Simulation summary

We ran r2SCAN+rVV10 on monoclinic HfO2 (P21/c) alloyed with Sn at 6.25% of the metal sites (-2% biaxial strain relative to the polar phase's (111) plane, lowest-energy orientation for this phase, one Hf30Sn2O64 SQS cell) (remark: not checked against measurements; the monoclinic phase is strongly distorted) and found that its total energy difference with respect to the Pca2_1 ferroelectric film is 2.6 meV per formula unit.
When diffusion of the interstitial H along the Σ5 (210)[001] symmetric tilt grain boundary in diamond-cubic Si (with charge 0) is calculated with DD-PBE0 (remark: not checked against measurements; its electronic state is unsure), the defect segregation energy E_seg, referenced to the same defect in bulk silicon (negative if bound) is -0.37 eV.
We ran r²SCAN on an O atom (bonded to 3 Zn; 2.86 Å from the defect) at interstitial H (charge +1; as a hydroxyl; nearest metals Ga at 2.5 Å, Zn at 2.6 Å, Zn at 2.9 Å, Zn at 2.9 Å and Zn at 3.0 Å) in amorphous Ga-Zn oxide (Ga:Zn = 1:5) (remark: not checked against measurements; a learned potential made the glass; without the cell's charged background, about 0.2 eV higher per unit of positive charge; with the core hole its sign may differ) and found that its initial-state O 1s core-level binding energy shift relative to the O average in the defect-free film is -0.36 eV and its change in the atom's initial-state O 1s binding energy on introducing the defect is 0.18 eV.
We ran r2SCAN+rVV10//rev-vdW-DF2 on the reaction Ti(CH3)Cp2* → Ti(CH3)(Cp)* + (Cp)* on Si/Ti-terminated C54-TiSi2(131) (axes a < b < c) (remark: the same calculation in rev-vdW-DF2 missed its lab check; an adsorbate's ring lies on the surface, and has nearly left its metal) and found that its activation energy from the adsorbed reactant is 0.14 eV.
We ran HSE on the C-Mg pair (C_O–Mg_Si) in α-quartz silica in P3_221, No. 154 (most favourable atomic arrangement for each defect charge) (remark: the spin is unsure; not checked against measurements) and found that its Ω_rel at q = 0 is -11.7 Å^3.
When solid Mn(C12H28NP2S2)2 (C12H28NP2S2 has SMILES CC(C)P(=S)(N=P([S-])(C(C)C)C(C)C)C(C)C) (P-1 phase, molecular solid, 2 formula units in each primitive cell) is calculated with rev-vdW-DF2, the dens. is 1.315 g/cm^3.
We ran RPBE on an ordered alloy formed by replacing 1 out of every 8 Ga atoms with Si in gallium arsenide in F-43m, No. 216 (charge-neutral Ga7SiAs8 cell with F-43m symmetry, sheared on the (111) plane in the [11-2] direction, remaining stresses relaxed to zero) (remark: not checked against measurements; another distortion may set in much earlier; earlier instabilities weren't tested) and found that its theoretical strength in shear τ_th (first local maximum of the Cauchy stress) is 4.55 GPa, its γ_eng at τ_peak is 38.5 % and its relative change in ideal shear strength τ_max vs. the pure host is -14.1 %.
When the reaction Al(CH3CH(CH2)CH3)(Cp)* → Al(Cp)* + CH3CH(CH2)CH3* on Al/Cu-terminated η2-CuAl(001) (axes b < c < a) is calculated with optB88-vdW//rev-vdW-DF2 (remark: the same calculation in rev-vdW-DF2 missed its lab check), the activation energy from the adsorbed reactant is 0.43 eV.
When an extra strontium atom in amorphous hydrogenated silicon carbide (a-SiC:H) with H content of 42% (defect charge +2, E_F at mid-gap, mean over cells (lowest-energy site in each)) is calculated with PBEsol on r2SCAN geometries (remark: not checked against measurements; the glass is a bond-switching model), the formation energy in the Sr-rich limit (bulk Sr reference) is 0.63 eV and the solution energy relative to a free Sr atom is -1.18 eV.
When a Pb substitutional on Al in α-alumina in R-3c, No. 167 (spin-polarized, total moment 0 μB at charge state +1 and 1 μB at charge state 0) is calculated with DD-r2SCAN (remark: such values missed their lab check), the Franck–Condon shift d_FC in charge state +1, from the geometry of charge state 0 is 1.58 eV, the S_HR in charge state +1, from the geometry of charge state 0 is 37, the effective phonon energy at charge +1, +1/0 configuration coordinate is 35 meV, the Franck–Condon shift d_FC in charge state 0, from the geometry of charge state +1 is 1.71 eV, the S_HR in charge state 0, from the geometry of charge state +1 is 41 and the effective phonon energy at charge 0, +1/0 configuration coordinate is 35 meV.
When an added Pd atom in a-TiB2 (optimized from starting points in the largest free-volume pockets, avg. over sites) is calculated with r²SCAN (remark: a learned potential made the glass), the Bader effective charge of Pd at the easiest hop's saddle, positive for electron loss is -0.54 e, the V_Bader(Pd) at the lowest-barrier saddle point is 17.5 Å^3, the magnetic moment on Pd at the transition state for the lowest-energy-barrier hop is 0 μ_B and the nearest-neighbor distance of Pd at the saddle point of the lowest-barrier hop is 2.04 Å.
We ran r²SCAN on tungsten substituted for iridium at the coincidence interface of IrAl(110) and oxygen-terminated alpha-quartz SiO2(0001) (substitutional at the most loosely packed Ir site, 1.27 nm² per solute, 10:6 supercell matching, rotation 0°, in-plane strain in SiO2 of 1.4% and -0.6%) (remark: not checked against measurements; an idealized interface, with no sites tried inside the SiO2; the partner has distorted; the host has moments that may be an artifact) and found that its E_seg vs. substitutional solute in bulk IrAl (E_seg < 0: segregation favored) is -2.88 eV.
When one impact of a neutral 15 eV Ar atom on free sheet of graphene (incident along the normal, on a line that passes 1.10 Å from C at the top and 1.11 Å from C at the top, slab at 0 K, at the moment of the greatest force on the projectile) is calculated with r2SCAN+rVV10 on r2SCAN geometries (remark: not checked against measurements; one trajectory, not a mean), the potential energy V (zero for the slab at rest with the projectile far away) is 9.13 eV.
We ran rev-vdW-DF2 on the reaction Ni(dmap)2(g) + 5 AlH3(N(CH3)3)(g) → NiAl3(s) + 2 AlH2(dmap)(g) + 5 N(CH3)3(g) + 11/2 H2(g) (dmap: 1-dimethylamino-2-propoxide) (remark: this method missed its lab check, putting depositions too far uphill) and found that its ΔE_rxn (electronic) is -3.92 eV, its Gibbs reaction energy at 200 °C, all gases at 1 bar each is -8.19 eV, its Gibbs reaction energy at 300 °C, all gases at 1 bar each is -9.00 eV and its Gibbs reaction energy at 400 °C, all gases at 1 bar each is -9.83 eV.
We ran r2SCAN ΔSCF on r2SCAN+rVV10 geometries on an N atom (in H3N2; bonded to H and N, and to Pd of the surface) of the adsorbed product of the step N2H4 → NHNH2* + H* (N2H4 dissociates at a bond to H) on clean Pd(111) surface (0.95 nm⁻² coverage) (remark: the product may have lower forms) and found that its BE(N 1s) relative to the Fermi edge with single-line experimental calibration is 398.03 eV.
We ran harmonic transition-state theory on r2SCAN+rVV10//rev-vdW-DF2 on the reaction SiH2I2* → SiHI2* + H* on Si-terminated Mo3Si(110) precovered with 3.7 N(CH3)2 per nm² (1.35 nm² cell) (remark: the same calculation in rev-vdW-DF2 missed its lab check on clean surfaces' barriers; the layer rearranges into a higher form than its reference, and a lower one may exist; the search may have missed a lower arrangement of the layer) and found that its log10 of the forward rate constant in s⁻¹ at 200 °C is 10.4, its log10 of the forward rate constant in s⁻¹ at 300 °C is 10.9, its log10 of the forward rate constant in s⁻¹ at 400 °C is 11.2 and its common logarithm of the rate constant of the back reaction in s⁻¹ per site, at 300 °C and unit coverages is 10.9.